Formula & Case & Method & Remark & Result \\
\hline
Ta(NtBu)(NEt2)3 adsorbed on a free monolayer of WSe2 & associative (non-dissociative) adsorption at 0.66 nm⁻² & HSE06-D3//r²SCAN+rVV10 & not checked against measurements & electronic adsorption energy ΔE_ads, exothermic negative -1.54 eV \\
adsorbed I atom on the (0001) surface of Ru precovered with 1.3 C6H5C2H5 per nm² & 1.59 nm² cell, PhEt: ethylbenzene & r²SCAN+rVV10//rev-vdW-DF2 & the same calculation in rev-vdW-DF2 missed its lab check on clean surfaces & adsorbate binding energy (negative = attractive) -3.74 eV \\
RuCp2 adsorbed on fluorinated wurtzite ZnO(0001), with 5.6 bridging F per nm² & associative (non-dissociative) adsorption at 0.92 nm⁻² & r²SCAN+rVV10 & not checked against measurements; the slab has an unscreened polarization field; a bond of the surface opens & electronic adsorption energy ΔE_ads, exothermic negative -1.31 eV \\
SiH2I2 adsorbed on Si-terminated NbSi2(10-12) precovered with 13.7 Si per nm² & 1.53 nm² cell & optB88-vdW//rev-vdW-DF2 & the same calculation in rev-vdW-DF2 missed its lab check on clean surfaces; the layer has a lower arrangement that the search missed & adsorbate binding energy (negative = attractive) -0.77 eV \\
atomic Cl adsorbed on Co/Si-terminated CoSi(100) precovered with 3.2 Me-amd per nm² & 1.56 nm² cell, Me-amd: N,N'-dimethylacetamidinate & rev-vdW-DF2 & this method missed its lab check on clean surfaces; the layer rearranges into a lower form than its reference & adsorbate binding energy (negative = attractive) -3.63 eV \\
AlEt3 adsorbed on bare β-Si3N4(0001) & associative (non-dissociative) adsorption at 0.67 nm⁻² & ωB97M-V//r²SCAN+rVV10 & not checked against measurements; counts from the monomer, though the vapour can be largely dimers; the surface is metastable, as it has a lower form; at best metastable, as a reacted form is lower in r2SCAN+rVV10 & electronic adsorption energy ΔE_ads, exothermic negative -4.32 eV \\
GaMe3 adsorbed on bare monoclinic ZrO2(001) & associative (non-dissociative) adsorption at 0.93 nm⁻² & r²SCAN+rVV10 & not checked against measurements; the surface is metastable, as it has a lower form & electronic adsorption energy ΔE_ads, exothermic negative -1.61 eV \\
NiCp(NO) adsorbed on Al-terminated Ni2Al3(10-11) & - & optB88-vdW//rev-vdW-DF2 & the same calculation in rev-vdW-DF2 missed its lab check; some starts fell apart, so it may be short-lived & adsorbate binding energy (negative = attractive) -3.47 eV; ΔE_form, energy zero set by solid Ni and CH4, NH3, H2O and H2 gases 5.65 eV \\
AlH3(N(CH3)3) on the Ir(111) surface at an Cl precoverage of 6.8 per nm² & supercell area of 1.03 nm² & optB88-vdW//rev-vdW-DF2 & the same calculation in rev-vdW-DF2 missed its lab check on clean surfaces; an adsorbed state may be short-lived; it may split as it lands & adsorbate binding energy (negative = attractive) -4.74 eV \\
Rh(EtCp)(chd) adsorbed on Rh(111) precovered with 7.6 O per nm² & 1.57 nm² cell, chd: 1,3-cyclohexadiene & RPBE//rev-vdW-DF2 & the same calculation in rev-vdW-DF2 missed its lab check on clean surfaces; the layer rearranges into a lower form than its reference; includes a transfer of charge that depends on the cell, and is probably overstated; the layer has a lower arrangement that the search missed; the search may have missed a lower arrangement of the layer & adsorbate binding energy (negative = attractive) -0.02 eV \\
SiH3NMe2 on the bare NiO(100) surface & associative (non-dissociative) adsorption at 0.73 nm⁻² & r²SCAN+rVV10 & not checked against measurements; no Hubbard U & electronic adsorption energy ΔE_ads, exothermic negative -1.96 eV \\
WBr5 adsorbed on Si-terminated tetragonal WSi2(112) precovered with 7.2 H per nm² & 1.24 nm² cell & RPBE//rev-vdW-DF2 & the same calculation in rev-vdW-DF2 missed its lab check on clean surfaces; the layer rearranges into a higher form than its reference, and a lower one may exist & adsorbate binding energy (negative = attractive) 0.19 eV; ΔE_ads relative to the clean surface (positive = weaker adsorption) 1.94 eV \\
HI adsorbate on Si-terminated Mo3Si(110) bearing 5.9 I atoms nm⁻² & supercell area of 1.35 nm² & r²SCAN+rVV10//rev-vdW-DF2 & the same calculation in rev-vdW-DF2 missed its lab check on clean surfaces & adsorbate binding energy (negative = attractive) -0.23 eV \\
acetic acid adsorbed on bare 4H-SiC(11-20) & associative (non-dissociative) adsorption at 0.93 nm⁻² & RPBE-D3//r²SCAN+rVV10 & the same calculation in r2SCAN+rVV10 missed its lab check; at best metastable, as a reacted form is lower in r2SCAN+rVV10 & electronic adsorption energy ΔE_ads, exothermic negative -1.85 eV \\
N2O adsorbed on Mo(110) precovered with 3.6 PF3 per nm² & 1.12 nm² cell & r²SCAN+rVV10//rev-vdW-DF2 & the same calculation in rev-vdW-DF2 missed its lab check on clean surfaces; an adsorbed state may be short-lived; only a state on top of the layer, and a chemisorbed one may have been missed; it may split as it lands & adsorbate binding energy (negative = attractive) -0.13 eV \\
RhCl3 adsorbed on Si-terminated MnP-type RhSi(011) (axes b < a < c) precovered with 7.6 CH3 per nm² & supercell area of 1.58 nm² & rev-vdW-DF2 & this method missed its lab check on clean surfaces; the layer rearranges into a higher form than its reference, and a lower one may exist; the search may have missed a lower arrangement of the layer & adsorbate binding energy (negative = attractive) -2.55 eV \\
AlI3 adsorbate on gamma-TiAl(110) (Al termination) precovered with I at 6.6 nm⁻² & supercell area of 1.37 nm² & rev-vdW-DF2 & this method missed its lab check on clean surfaces; the surface itself rearranges; the layer rearranges into a higher form than its reference, and a lower one may exist; an adsorbed state may be short-lived; may include a further rebuilding of the surface & adsorbate binding energy (negative = attractive) 0.69 eV \\
CF4 adsorption complex on an isolated two-dimensional WS2 single layer & associative (non-dissociative) adsorption at 0.72 nm⁻² & r²SCAN+rVV10 & not checked against measurements & electronic adsorption energy ΔE_ads, exothermic negative -0.19 eV \\
acetic acid adsorbed on fluorinated bixbyite Y2O3(111), with 9.3 F per nm² & associative (non-dissociative) adsorption at 0.52 nm⁻² & HSE06-D3//r²SCAN+rVV10 & not checked against measurements; one of several forms of this termination; at best metastable, as a reacted form is lower in r2SCAN+rVV10 & electronic adsorption energy ΔE_ads, exothermic negative -1.18 eV \\
OH adsorbed on α-quartz SiO2(0001) with 9.7 F per nm² & coverage 0.70 per nm², intact & RPBE-D3//r²SCAN+rVV10 & not checked against measurements & electronic adsorption energy ΔE_ads, exothermic negative -0.15 eV \\
Ni(CO)4 on the Ni-precovered (7.8 atoms nm⁻²), Ni/Si-terminated NiSi(111) surface & supercell area of 1.16 nm² & optB88-vdW//rev-vdW-DF2 & the same calculation in rev-vdW-DF2 missed its lab check on clean surfaces; an adsorbed state may be short-lived; it may split as it lands & adsorbate binding energy (negative = attractive) -2.58 eV \\
cyclo[CH(SiI3)CHCHCHCH](ads) on Mo5Si3(110), Si-terminated & - & RPBE//rev-vdW-DF2 & the same calculation in rev-vdW-DF2 missed its lab check; some starts fell apart, so it may be short-lived & adsorbate binding energy (negative = attractive) -0.23 eV; E_form using HI, SiH4, CH4 and H2 gases as references 4.64 eV \\
RuCp2 adsorbed on bare zinc-blende ZnS(110) & associative (non-dissociative) adsorption at 0.82 nm⁻² & ωB97M-V//r²SCAN+rVV10 & the same calculation in r2SCAN+rVV10 missed its lab check & electronic adsorption energy ΔE_ads, exothermic negative -0.75 eV \\
octafluorocyclobutane adsorbed on hydroxylated rutile SnO2(110), with 4.7 terminal OH and 4.7 bridging OH per nm² & coverage 0.78 per nm², intact & RPBE-D3//r²SCAN+rVV10 & not checked against measurements; depends on the slab's thickness & electronic adsorption energy ΔE_ads, exothermic negative -0.23 eV \\
MgCp2 adsorbed on bare β-Ga2O3(010) & associative (non-dissociative) adsorption at 0.73 nm⁻² & ωB97M-V//r²SCAN+rVV10 & not checked against measurements; partly dissociated, with a bond stretched by over 18%; the surface is metastable, as it has a lower form; a bond of the surface opens & electronic adsorption energy ΔE_ads, exothermic negative -4.23 eV \\
pyridine adsorbed on GaAs(100)-(2×2), ending in As dimers with one H each & associative (non-dissociative) adsorption at 0.78 nm⁻² & ωB97M-V//r²SCAN+rVV10 & not checked against measurements & electronic adsorption energy ΔE_ads, exothermic negative -0.57 eV \\
Ni(PF3)4 adsorbed on the mixed aluminum/nickel-terminated (110) face of NiAl already covered with 4.9 C2H5 species per square nanometer & supercell area of 1.64 nm² & RPBE//rev-vdW-DF2 & the same calculation in rev-vdW-DF2 missed its lab check on clean surfaces & adsorbate binding energy (negative = attractive) 0.28 eV; ΔE_ads relative to the clean surface (positive = weaker adsorption) 0.09 eV \\
Si3H8 on F-covered, Si-terminated TiSi2(111) (C54 phase, F coverage 15.4 nm⁻²) & supercell area of 1.36 nm² & optB88-vdW//rev-vdW-DF2 & the same calculation in rev-vdW-DF2 missed its lab check on clean surfaces; the surface itself rearranges; the layer rearranges into a lower form than its reference; an adsorbed state may be short-lived; it may split as it lands; the layer has a lower arrangement that the search missed; may include a further rebuilding of the surface & adsorbate binding energy (negative = attractive) -0.47 eV \\
RuH2(PF3)4/RuAl(100) (Al-terminated, Al precoverage 14.9 nm⁻²) & supercell area of 1.61 nm² & RPBE//rev-vdW-DF2 & the same calculation in rev-vdW-DF2 missed its lab check on clean surfaces; the layer is metastable & adsorbate binding energy (negative = attractive) 0.44 eV \\
HfCp(NMe2)3 adsorbed on GaN(0001), with NH2 on three in four of the top Ga atoms and NH3 on the rest & associative (non-dissociative) adsorption at 0.95 nm⁻² & ωB97M-V//r²SCAN+rVV10 & not checked against measurements; the slab has an unscreened polarization field & electronic adsorption energy ΔE_ads, exothermic negative -0.89 eV \\
N2 on unpassivated hexagonal La2O3(0001) & associative (non-dissociative) adsorption at 0.83 nm⁻² & rev-vdW-DF2//r²SCAN+rVV10 & - & electronic adsorption energy ΔE_ads, exothermic negative -0.18 eV \\
EtOH adsorbed on fluorinated MgO(111), with 13.1 bridging F per nm² & associative (non-dissociative) adsorption at 1.09 nm⁻² & ωB97M-V//r²SCAN+rVV10 & not checked against measurements & electronic adsorption energy ΔE_ads, exothermic negative -0.26 eV \\